orthorhombic NaPd₃Si₂ [#44] was studied in r²SCAN, where its magnetic moment equals 0.0 μB/atom. Cu2C3S3 [P-1] was studied in r²SCAN, where its magnetic moment equals 0.0 μB/atom. Within r2SCAN+rVV10, tetragonal PbCd₇Be₈Te₁₆ [#81] is found to have a magnetic moment of 0.0 μB/atom. KGaSe2 [C2/c] was studied in r²SCAN, where its magnetic moment equals 0.0 μB/atom. orthorhombic Sc₂W₃O₁₂ [#60] was studied in HSE, where its magnetic moment equals 0.0 μB/atom. Within r2SCAN+rVV10, rhombohedral K₂ScSb₃Se₄ [#166] is found to have a magnetic moment of 0.0 μB/atom. CsCl-type OsAl was studied in r²SCAN, where its magnetic moment equals 0.0 μB/atom. cubic YbPdAuIn [#216] was studied in GGA-PBEsol, where its magnetic moment equals 0.0 μB/atom. Within r²SCAN, tetragonal Nb₄RuPt₃ [#139] is found to have a magnetic moment of 0.0 μB/atom. Within r²SCAN, trigonal Pb₁₉Ti₆RuO₁₄I₃₆ [#143] is found to have a magnetic moment of 0.0 μB/atom. Within r2SCANh, triclinic Ba₂₃PbMo₈O₄₈ [#2] is found to have a magnetic moment of 0.0 μB/atom. Within r²SCAN, orthorhombic ScGaTe₃ [#62] is found to have a magnetic moment of 0.0 μB/atom.